Simulation summary

We ran RPBE//r2SCAN+rVV10 on the reaction O-TaCl3(OH)* + H2O → O-TaCl2(OH)2* + HCl (co-reactant's ligand exchange; following O-H* + TaCl5 → O-TaCl4* + HCl and then O-TaCl4* + H2O → O-TaCl3(OH)* + HCl; the grafted Ta is bonded to one O and one OH of the surface) on α-cristobalite SiO2(101) with 4.9 single silanols per nm² (1.63 nm² cell) (remark: not checked against measurements; includes a rearrangement of the surface) and found that its binding energy of the reactant to the surface (negative if bound) is -0.64 eV.